{"compound": "orthorhombic Ta3WCo2", "space_group": "Fmm2", "method": "r²SCAN", "mean atomic volume [Å³/atom]": 14.9}